Simulation summary

InFe$_2$NiTe$_3$ (space group C2/m) by DFT (r2SCAN) → atomic volume 23.1 Å³ per atom